First-principles data

formula & space group & case & functional & remark & phonon-limited resistivity at 300 K [μΩ cm] & experiment \\
\hline
BaIrGe$_3$ & I4mm & - & DFT (PBEsol) & - & 25 & - \\
CaScNi$_2$Al$_4$ & Amm2 & - & DFT (r2SCAN) & - & 22 & - \\
YRh$_4$P$_3$ & P4/mmm & at the lattice parameters of CaRh$_4$P$_3$ & DFT (PBEsol) & - & 28 & - \\
WPtRu & P4/nmm & - & DFT (PBEsol) & doubtful & 12 & - \\
AuAgCuZn & F$\bar{4}$3m & - & DFT (r2SCAN) & - & 6 & - \\
TiMoInC & P6$_3$mc & - & DFT (r2SCAN) & - & 29 & - \\
fcc Ir & - & -2.25% strain applied along the [111] axis & DFT (r2SCAN) & - & 5 & unstrained Ir (fcc, Fm-3m): resistivity = 5.1 μΩ cm (293 K) \\
La$_2$Rh$_3$Pt & R$\bar{3}$m & - & DFT (r2SCAN) & - & 42 & - \\